CsNbO3 in #160 by r2SCAN+D3(BJ)-ATM → mean electronic relative permittivity 4.410, long-wavelength refractive index (mean over directions) 2.100, birefringence (extraordinary less ordinary index) -0.189
CuAlSe2 in P42/m, +0.75% biaxial strain in the (001) plane by SOGGA → energy relative to the unstrained cell 0.207 meV/atom, mean in-plane stress, positive in tension 0.264 GPa
AgCu5Sn2 in Amm2 by PBEsol → bulk modulus 121 GPa
Sb4AsPS4 in #8 by HSE06+D3(BJ) → energy of mixing from Sb2AsS2 and Sb2PS2 in the C2/m structure 4.013 meV/atom
Cl in #14 by HSE12s → computed smallest direct gap 3.932 eV
Li2ScBS4 in #82 by PBEsol → hole mass (harmonic mean over directions) 2.140 m_e, shear modulus (Hill average) 14.70 GPa, Young's modulus (Hill average) 40.11 GPa, elastic constant C11 63.74 GPa, elastic constant C12 34.41 GPa
YAuS2 in #12 by LDA → computed band gap 1.57 eV
Nb11Ni in #71 by PBEsol → volume 16.9 Å³/atom
TiCoSi in #129, at 5 GPa by HSE06 → volume 12.6 Å³/atom
ordered BeCd0.5Zn0.5Se2 in #160 by PET-MAD-S 1.6 (machine-learned potential) → bulk modulus 61 GPa
BeCN2 in #122, at 6 GPa by r2SCAN → volume 8.9 Å³/atom
Ti2Pt2GeC in #160 by PBEsol → mean electron effective mass 0.47 m_e
ordered ZrSSe0.5Te0.5 in #156 by rev-vdW-DF2 → density of states within about 0.2 eV of the Fermi level 0.279 states/eV per atom
Ag4Al3 in #71 by LDA (VWN) → density of states within about 0.4 eV of the Fermi level 0.266 states/eV per atom
Sr4Te2BrCl3 in Cm by r2SCAN+D3(BJ) → mean distance from Br to its 3 nearest neighbours 3.045 Å, mean distance from Cl to its 3 nearest neighbours 2.967 Å
ZnSiO3 in #161 by PBEsol → formation energy -2.15 eV/atom; vs lab value: ZnSiO3 (phase not stated): formation enthalpy = -306.95 kcal/mol (298 K)